DFT results

Calculations on a (110)-oriented surface of Al2SbBi (I-42d, No. 122) (8.8 Å thick) with TASK yield an ionization potential of 4.84 eV. Calculations on Re substituting for Ge in chalcopyrite CdGeAs2 (I-42d) (1 in 8) with r2SCAN meta-GGA yield a net spin moment of the cell of 0.909 μB and a largest spin moment on one atom of 0.600 μB. Calculations on a sheet of Bi5SbS2Te7 (Cm, No. 8) (1 layer thick) with r2SCAN+rVV10 yield an ionization potential of 5.64 eV. With DFT (PBEsol), we obtain for TiNbFe4 (P-3m1, No. 164) (remark: doubtful) a magnetic moment of 0.20 μB/atom. Calculations on Sc5In4Ga (P4/mmm, No. 123) with DFT (PBEsol) yield a density of states within about 0.4 eV of the Fermi level of 0.845 states/eV per atom. With r2SCAN+D3(BJ)-ATM, we obtain for a (11-20)-oriented surface of MgCdSTe (R3m, No. 160) (8.6 Å thick) a calculated smallest direct gap of 2.195 eV. With rev-vdW-DF2, we obtain for a sheet of W2STe3 (Pm) (2 layers) (remark: doubtful) a work function of 4.44 eV. With rev-vdW-DF2, we obtain for a sheet of ScSbSe3 (R3m, No. 160) (1 layer thick) a formation energy of -0.92 eV/atom. With r2SCAN meta-GGA, we obtain for a (001)-oriented surface of scheelite RbReO4 (6.5 Å thick) an ionization potential of 7.73 eV. Calculations on PdPtNi4B2 (Pm, No. 6) with PBEsol+DMFT yield a largest lasting moment of a d shell in the paramagnet of 0.093 μB, a largest instantaneous moment of a d shell of 1.033 μB and a mass enhancement of the quasiparticles of 1.348. Calculations on the (001) surface of Ba2CuO4 (I4/mmm) (12.8 Å film) with HSE06 hybrid DFT yield a density of states within about 0.2 eV of the Fermi level of 0.123 states/eV per atom. Calculations on a (110)-oriented surface of La5Ag3 (P4/mmm, No. 123) (10.6 Å thick) with vdW-DF2 yield a density of states within about 0.2 eV of the Fermi level of 1.301 states/eV per atom. With r2SCAN meta-GGA, we obtain for a neutral O interstitial in Fr2KAgF6 (Fm-3m) (30-atom cell) a largest shift of a host atom of 0.849 Å. With HSE06 hybrid DFT, we obtain for the (001) surface of NbV2Ga2 (C2/m) (4.8 Å film) a work function of 2.98 eV. Calculations on SnSi10C (Pm, No. 6) with GFN1-xTB (tight binding) yield a calculated gap between filled and empty levels of 0.000 eV. With HSE06 hybrid DFT, we obtain for GeAs2Te4 (R-3m, No. 166) a calculated band gap of 0.46 eV.